Computed values

Q: What does r2SCAN with HSE06 band edges give for vanadium substituting for Sn in inverse spinel magnesium orthostannate (space group Imma, no. 74) (growth conditions most conducive to defect formation)?
A: The E_f(q = 0, EF = E_VBM) is 0.24 eV.

Task: estimate the DFT-r2SCAN result for the 99Ru Mössbauer resonance in triclinic Ca₂CoRuO₆ (space group P1̄, no. 2).
Answer: Ru isomer shift δ (vs. Ru metal) 0.07 mm/s, quadrupole coupling eQV_zz at the Ru site 0.40 mm/s, principal EFG component Vzz at the Ru site 5.13 ×10²¹ V/m² and EFG asymmetry parameter η at the Ru site 0.43

Task: estimate the r2SCAN+rVV10 and r2SCAN result for WMoS4 (space group P-3m1).
Answer: hole Fröhlich coupling constant 0.007, hole polaron binding energy 0.34 meV and m* (hole polaron) 0.89 m₀

Q: What does r2SCAN with HSE06 band edges give for a Hf-on-Ti antisite in tetragonal ordered Hf₀.₇₅Ti₀.₂₅O₂ (space group I4̄2m, no. 121) (growth conditions most conducive to defect formation) (remark: further charges may be stable)?
A: The formation energy (EF = Eg/2) is 0.42 eV.

Task: estimate the r2SCAN+rVV10 result for rhombohedral Y₈PtSb₃Te₄ (space group R3̄m, no. 166).
Answer: principal EFG component Vzz at the Pt site -7.25 ×10²¹ V/m² and EFG asymmetry parameter η at the Pt site 0.00

Task: estimate the DFT-r2SCAN result for monoclinic Y₃Au₄Ge₂ (space group C2/m, no. 12).
Answer: principal EFG component Vzz at the Ge site 1.72 ×10²¹ V/m², EFG asymmetry parameter η at the Ge site 0.14, magnitude of e²qQ/h at the Ge site 8.14 MHz and position of the highest-frequency peak in the germanium NQR spectrum 1.35 MHz

Q: What does r2SCAN+rVV10 give for triclinic CsPO₂S (space group P1̄, no. 2) (300 K)?
A: The heat-capacity-weighted anharmonic phonon linewidth as a percentage of frequency is 4.3.

Q: What does DFT-HSE06 give for monoclinic CsHg(CO₃)₂ (space group C2/c, no. 15)?
A: The calculated bandgap energy is 0.48 eV.

Task: estimate the DFT-r2SCAN result for Cs2Rb3OsO6 (space group C2/m).
Answer: magnitude of e²qQ/h at the Os site 416 MHz and position of the highest-frequency peak in the osmium NQR spectrum 208 MHz

Task: estimate the DFT-r2SCAN result for the 193Ir Mössbauer resonance in tetragonal Ba₂IrZn₃Sn₄ (space group P4̄m2, no. 115).
Answer: quadrupole splitting ΔEQ of Ir 0.03 mm/s

Q: What does r2SCAN + SOC give for cubic ZrMoCr₄ (space group F4̄3m, no. 216)?
A: The μ_orb of Cr (spins ∥ b) is -0.016 μ_B.

Q: What does r2SCAN + SOC give for tetragonal Fe₂Ni₉Ga (space group P4/mmm, no. 123)?
A: The magnetocrystalline anisotropy K is -0.14 MJ/m³ and the E_MAE is -0.012 meV per magnetic atom.